According to r2SCAN, the neutral N self-interstitial in NbZrCN [P3m1] (36-atom cell, μi = μi(pure element)) has an energy of formation of 2.8 eV.
According to HSEsol, a TiZrSi4(0 1 0) slab [P-1] (15.1 Å thick film) (remark: doubtful: it includes the strain energy of another functional's geometry) has a surface energy of 1.9 J m⁻².
According to r2SCAN0, an Al atom occupying a Ge lattice site in CoGeO3 [C2/c] (site fraction 1/8) has a calculated gap between the highest occupied and lowest unoccupied levels of 1.974 eV, a total magnetic moment per cell of 25 μB and a max. atomic spin moment ms of 3.234 μB.
According to rVV10, the neutral S vacancy (next to 2 Ti and 1 V) in MoTiV2S8 [Pmm2] (24-atom cell, μi = μi(pure element)) has an energy of formation of 1.5 eV.